First-principles data

formula & space group & case & method & result & lab value \\
\hline
Ba2Bi2O2Te3 & C2/m & - & HSE06 & formation energy -1.46 eV/atom & - \\
cubic SrF$_{2}$ & - & input space group Pnma, No. 62 & r2SCAN & density 4.284 g/cm³; mean distance to the nearest neighbour 2.510 Å; lattice constant a 5.797 Å; shortest distance from Sr to another atom 2.510 Å & density = 4.24 g/cm³ (293 K), a = 5.8 Å (cubic, 300 K) \\
K$_{2}$Tl$_{2}$Se$_{3}$S & Fmm2 & - & r2SCAN & mean distance from S to its 2 nearest neighbours 2.587 Å & - \\
Y2RuTe & R-3m & - & r2SCAN & theoretical band gap 0.00 eV & - \\
CaLaPd2As2 & P-3m1 & +3.6% uniaxial strain along [11-20] & vdW-DF-cx & density of states within about 0.2 eV of the Fermi level 0.479 states/eV per atom; uniaxial stress, positive in tension 3.840 GPa & - \\
CoNi$_{2}$Pd & R-3m & - & PBEsol & bulk modulus 220 GPa & - \\
Hf$_{3}$S$_{4}$Te$_{2}$ & C2/m & -2% isotropic strain within the (100) plane & rVV10 & density of states within about 0.2 eV of the Fermi level 0.150 states/eV per atom; energy relative to the unstrained cell 3.737 meV/atom; mean in-plane stress, positive in tension -1.143 GPa & - \\
BaZrO$_{3}$ & C222$_{1}$ & lattice fixed to that of BaTiO$_{3}$ & PBEsol & lowest optical phonon at the zone centre (negative if imaginary) -101.4 cm⁻¹; mean electronic relative permittivity 4.929; long-wavelength refractive index (mean over directions) 2.220 & unstrained BaZrO3 (Pm-3m): electronic permittivity = 4 \\